DFT results

BeCdGe2As4 (I-4), interstitial Cl; the study of a defect (r2SCAN, against HSE06's band edges); defect formation energy at mid-gap under the most favorable growth conditions: 3.20 eV; ΔEf of the interstitial (EF at mid-gap, μ of the pure element): 1.12 eV
C6O2F4 (P21/c, monoclinic), Al substitutional on C (AlC); the study of a defect (r2SCAN+rVV10, against HSE06's band edges); defect formation energy at mid-gap under the most favorable growth conditions: 4.69 eV
ZnCN2 (I-42d, tetragonal), Fe interstitial defect (Fe_i); the study of a defect (r2SCAN, against HSE06's band edges); defect formation energy at mid-gap under the most favorable growth conditions: 3.08 eV; ΔEf of the interstitial (EF at mid-gap, μ of the pure element): 2.95 eV
thoreaulite (Ta2SnO6), O on the Sn site (OSn); the study of a defect (r2SCAN, against HSE06's band edges, with one trapped carrier's self-interaction removed); defect formation energy at mid-gap under the most favorable growth conditions: 3.33 eV; defect formation energy at mid-gap on the lowest-energy site under the most favorable growth conditions: 3.33 eV
Al3ScN4 (Cm, monoclinic), Cu substitutional on Al (CuAl); the study of a defect (r2SCAN, against HSE06's band edges); defect formation energy at mid-gap under the most favorable growth conditions: 3.20 eV
12R-PbI2, H interstitial defect (H_i); the study of a defect (r2SCAN+rVV10, against HSE06's band edges); defect formation energy at mid-gap under the most favorable growth conditions: 2.10 eV
HgCu2SiTe3S (Cm, monoclinic), Cu interstitial (Cu_i); the study of a defect (r2SCAN+rVV10, against HSE06's band edges); defect formation energy at mid-gap under the most favorable growth conditions: 0.93 eV; ΔEf of the interstitial (EF at mid-gap, μ of the pure element): 0.88 eV
ZrYO3 (C2, monoclinic), Pd interstitial defect (Pd_i); the study of a defect (r2SCAN, against HSE06's band edges); defect formation energy at mid-gap under the most favorable growth conditions: 2.29 eV; ΔEf of the interstitial (EF at mid-gap, μ of the pure element): 1.08 eV
Mo2Ba3O9 (R-3c, rhombohedral), Cu interstitial defect (Cu_i); the study of a defect (r2SCAN, against HSE06's band edges); defect formation energy at mid-gap under the most favorable growth conditions: 1.62 eV; ΔEf of the interstitial (EF at mid-gap, μ of the pure element): 1.62 eV
CuInSnSe4 (I-4), interstitial Ga; the study of a defect (r2SCAN, against HSE06's band edges); defect formation energy at mid-gap under the most favorable growth conditions: 1.79 eV; ΔEf of the interstitial (EF at mid-gap, μ of the pure element): 0.53 eV
Ag3SbSe2S2 (C2, monoclinic), Mg interstitial defect (Mg_i); the study of a defect (r2SCAN+rVV10, against HSE06's band edges); defect formation energy at mid-gap under the most favorable growth conditions: 1.57 eV; ΔEf of the interstitial (EF at mid-gap, μ of the pure element): -1.72 eV
ZrW2O8 (P213), Te on Zr's site; the study of a defect (r2SCAN, against HSE06's band edges); defect formation energy at mid-gap under the most favorable growth conditions: 0.87 eV
Sc3RhO6 (R-3), Na on Sc's site; the study of a defect (r2SCAN, against HSE06's band edges); defect formation energy at mid-gap under the most favorable growth conditions: 0.47 eV; defect formation energy at mid-gap on the lowest-energy site under the most favorable growth conditions: 0.47 eV
Bi3O2S3 (I4/mmm, tetragonal), H interstitial defect (H_i); the study of a defect (r2SCAN+rVV10, against HSE06's band edges); defect formation energy at mid-gap under the most favorable growth conditions: 0.81 eV
3C-SiC (F-43m), B on Si's site; the study of a defect (r2SCAN, against HSE06's band edges); defect formation energy at mid-gap under the most favorable growth conditions: 1.92 eV
stannite Cu2ZnGeS4 (I-42m), Os on Cu's site; the study of a defect (r2SCAN, against HSE06's band edges); defect formation energy at mid-gap under the most favorable growth conditions: 3.41 eV
Hf2ON2 (P1, triclinic), Na interstitial defect (Na_i); the study of a defect (r2SCAN, against HSE06's band edges); defect formation energy at mid-gap under the most favorable growth conditions: 2.59 eV; ΔEf of the interstitial (EF at mid-gap, μ of the pure element): 1.90 eV
In2SnS (I-42d), interstitial Al; the study of a defect (r2SCAN+rVV10, against HSE06's band edges); defect formation energy at mid-gap under the most favorable growth conditions: 1.79 eV; ΔEf of the interstitial (EF at mid-gap, μ of the pure element): 0.68 eV
Cu3Ag3P2S8 (P1, triclinic), Zn interstitial defect (Zn_i); the study of a defect (r2SCAN, against HSE06's band edges); defect formation energy at mid-gap under the most favorable growth conditions: 3.11 eV; ΔEf of the interstitial (EF at mid-gap, μ of the pure element): 1.64 eV
wurtzite GaN, Co interstitial defect (Co_i); the study of a defect (r2SCAN, against HSE06's band edges); defect formation energy at mid-gap under the most favorable growth conditions: 4.37 eV; ΔEf of the interstitial (EF at mid-gap, μ of the pure element): 4.27 eV
HfCa6O8 (Fm-3m, cubic), Zr substitutional on Ca (ZrCa); the study of a defect (r2SCAN, against HSE06's band edges); defect formation energy at mid-gap under the most favorable growth conditions: -1.74 eV
CdHg2Te2S (Cmc21, orthorhombic), Cd interstitial (Cd_i); the study of a defect (r2SCAN+rVV10, against HSE06's band edges); defect formation energy at mid-gap under the most favorable growth conditions: 0.71 eV; ΔEf of the interstitial (EF at mid-gap, μ of the pure element): 0.00 eV
Nd5NaSe8 (I-4, tetragonal), As substitutional on Se (AsSe); the study of a defect (r2SCAN+rVV10, against HSE06's band edges); defect formation energy at mid-gap under the most favorable growth conditions: 0.90 eV
Sn7Cu4S16 (R3m, rhombohedral), P interstitial defect (P_i); the study of a defect (r2SCAN, against HSE06's band edges); defect formation energy at mid-gap under the most favorable growth conditions: 2.56 eV; ΔEf of the interstitial (EF at mid-gap, μ of the pure element): 2.45 eV